{"formula": "N vacancy with added OH near the interface of Si3N4 on the polar faces of GaN", "case": "1.4 Å into the GaN from interface 1, the Ga face, (0001), of GaN against Si3N4", "xc": "HISS", "remark": "one site in one model; the passivant doesn't stay bonded at the defect; includes a wider rearrangement of the stack; not checked against measurements", "E_bind (>0 = bound) relative to free OH•, charge +2 before and after [eV]": 6.00, "E_bind (>0 = bound) relative to free OH•, charge +1 before and after [eV]": 3.40, "E_b(OH) relative to the isolated OH radical, E_b > 0 if bound, E_F = E_V of GaN [eV]": 5.05, "binding energy (positive if bound) relative to a free OH radical, Fermi level at mid-gap of GaN [eV]": 4.75}
{"formula": "Si dangling bond (backed by three O) with added OH near the interface of SiO2 on Si(001) (model 2)", "case": "2.6 Å into the amorphous SiO2 from interface 1", "xc": "r2SCAN", "remark": "one site in one model; the site was built around H, so may be tight; a lower structure may be missing; its depth differs with its charge; not checked against measurements", "E_bind (>0 = bound) relative to free OH•, charge 0 before and after [eV]": 6.00, "E_b(OH) relative to the isolated OH radical, E_b > 0 if bound, E_F = E_V of Si [eV]": 6.00, "energy released on binding a free OH radical, Fermi level at the middle of the Si band gap [eV]": 6.00, "energy to remove the bound OH as a free radical, with E_F at the CBM of Si [eV]": 6.00}
{"formula": "a C dangling bond (backed by three Si, a C adatom over a second-layer C) with added OH near the interface of SiO2 on the polar faces of 4H-SiC", "case": "0.4 Å into the amorphous SiO2 from interface 1, the Si face, (0001), of 4H-SiC against SiO2", "xc": "r2SCAN", "remark": "one site in one model; the site was built around H, so may be tight; a lower structure may be missing; its depth differs with its charge; not checked against measurements", "E_bind (>0 = bound) relative to free OH•, charge 0 before and after [eV]": 4.11, "binding energy (positive if bound) relative to a free OH radical (Fermi level at mid-gap of 4H-SiC) [eV]": 3.41, "binding energy (positive if bound) relative to a free OH radical (Fermi level at the CBM of 4H-SiC) [eV]": 4.11}